Simulation summary

the (110) twin boundary in B20 CoSi was studied in r2SCAN meta-GGA (remark: a lower structure may exist), where its smallest distance between two Co atoms equals 2.61 Å, its d_min(Co-Si) equals 2.15 Å and its smallest distance between two Si atoms equals 2.60 Å.
Within r2SCAN meta-GGA, the Σ3 (110)/(114)[1-10] asymmetric tilt grain boundary in fluorite CoSi2 (remark: a lower structure may exist) is found to have a smallest distance between two Co atoms of 2.48 Å, a d_min(Co-Si) of 2.11 Å and a smallest distance between two Si atoms of 2.42 Å.
Within DFT (PBEsol), Co in P6₃/mmc, hexagonal (in compression along [0001], other stresses relaxed) is found to have a shortest Co–Co bond length at peak stress among bonds present in the unstrained crystal of 2.26 Å and a largest separation of initially neighboring cobalt atoms at the highest stress reached of 2.63 Å.